DFT results

ZrMoN<sub>2</sub> in P-6m2 by r2SCAN → electronic density of states near the Fermi level (within about 0.2 eV) 0.350 states/eV per atom, mean Fermi velocity ⟨v<sub>F</sub>⟩ 2.546 10⁵ m/s
Hf<sub>2</sub>V<sub>3</sub>N<sub>5</sub> in R-3m, +1.6% equibiaxial strain in (0001), other strain components zero by PBEsol → electronic density of states near the Fermi level (within about 0.2 eV) 0.725 states/eV per atom, average in-plane stress (σ<sub>xx</sub> + σ<sub>yy</sub>)/2 (tensile > 0) 10.25 GPa
AlBNAs in Cm, fixed AlBNP cell by r2SCAN → electronic density of states near the Fermi level (within about 0.2 eV) 0.102 states/eV per atom
MnP-type nickel monosilicide in Pnma by r2SCAN+rVV10 → electronic density of states near the Fermi level (within about 0.2 eV) 0.230 states/eV per atom
TaWAs2 in Pmm2, -1.5% uniaxial strain along [001], other dimensions held by r2SCAN → electronic density of states near the Fermi level (within about 0.2 eV) 0.366 states/eV per atom, mean Fermi velocity ⟨v<sub>F</sub>⟩ 4.780 10⁵ m/s
LiPbAlP<sub>2</sub> in Pmmm by LDA → electronic density of states near the Fermi level (within about 0.2 eV) 0.390 states/eV per atom
SiC (silicon carbide) in P6<sub>3</sub>/mmc, [11-20] axis strained uniaxially by -2% by PBEsol → electronic density of states near the Fermi level (within about 0.2 eV) 0.115 states/eV per atom
rhombohedral Cr2AlNbSe6 in #146 by PBEsol → electronic density of states near the Fermi level (within about 0.2 eV) 0.319 states/eV per atom, degree of spin polarisation around E<sub>F</sub> -52.20 %, largest on-site spin moment 2.663 μB
TiSi (titanium monosilicide) in Cmmm, ε<sub>biax</sub> = -1% in the (001) plane by SCAN → electronic density of states near the Fermi level (within about 0.2 eV) 0.543 states/eV per atom, strain energy 1.768 meV/atom, average in-plane stress (σ<sub>xx</sub> + σ<sub>yy</sub>)/2 (tensile > 0) -1.833 GPa
CuGaZn in Pmmm by LDA → electronic density of states near the Fermi level (within about 0.2 eV) 0.282 states/eV per atom, mean Fermi velocity ⟨v<sub>F</sub>⟩ 10.88 10⁵ m/s
Pt<sub>3</sub>PdSi<sub>4</sub> in Pm, ε<sub>biax</sub> = +2.4% in the (100) plane by r2SCAN+rVV10 → electronic density of states near the Fermi level (within about 0.2 eV) 0.239 states/eV per atom
TaRuN<sub>2</sub> in P-6m2 by PBE → electronic density of states near the Fermi level (within about 0.2 eV) 0.941 states/eV per atom, mean Fermi velocity ⟨v<sub>F</sub>⟩ 2.507 10⁵ m/s
PtPd<sub>2</sub>TiSi<sub>4</sub> in Pm by PBE → electronic density of states near the Fermi level (within about 0.2 eV) 0.549 states/eV per atom
Hf2CN in R-3m, +3% uniaxial strain along [0001] by PBEsol → electronic density of states near the Fermi level (within about 0.2 eV) 0.232 states/eV per atom, mean Fermi velocity ⟨v<sub>F</sub>⟩ 8.911 10⁵ m/s
CaNi<sub>2</sub>P<sub>2</sub> in I4/mmm by WC → electronic density of states near the Fermi level (within about 0.2 eV) 0.427 states/eV per atom
AgAl<sub>3</sub> in P-6m2 by LDA (remark: doubtful) → electronic density of states near the Fermi level (within about 0.2 eV) 0.429 states/eV per atom, mean Fermi velocity ⟨v<sub>F</sub>⟩ 8.121 10⁵ m/s